orthorhombic Cu$_3$Mg$_2$Sc$_3$ (No. 71) was studied in r2SCAN, where its lightness (L*) equals 79, its colour parameter a* equals 1, its b* equals 14 and its CIE 1976 a,b chroma equals 14.
Within r2SCAN, orthorhombic Al$_3$Ru$_4$Hf (No. 47) is found to have a lightness (L*) of 66, a colour parameter a* of 0.00, a b* of -6 and a CIE 1976 a,b chroma of 6.
Within r2SCAN, rhombohedral Y$_6$TeS$_{12}$ (No. 148) is found to have a lightness (L*) of 51, a colour parameter a* of 3, a b* of -11 and a CIE 1976 a,b chroma of 11.
Within r2SCAN, orthorhombic GaZnIrCa (No. 36) is found to have a lightness (L*) of 81, a colour parameter a* of 1, a b* of 4 and a CIE 1976 a,b chroma of 5.
Within r2SCAN, hexagonal Ga$_2$Au$_2$ZrHf (No. 187) is found to have a lightness (L*) of 79, a colour parameter a* of -1, a b* of 1 and a CIE 1976 a,b chroma of 2.
cubic PtFe$_2$ (No. 227) was studied in r2SCAN, where its lightness (L*) equals 78, its colour parameter a* equals 1, its b* equals -3 and its CIE 1976 a,b chroma equals 3.
orthorhombic PtMg$_5$ (No. 51) was studied in r2SCAN, where its lightness (L*) equals 92, its colour parameter a* equals 2, its b* equals 2 and its CIE 1976 a,b chroma equals 3.
orthorhombic ZnNiNb (No. 51) was studied in r2SCAN, where its lightness (L*) equals 81, its colour parameter a* equals 2, its b* equals -2 and its CIE 1976 a,b chroma equals 3.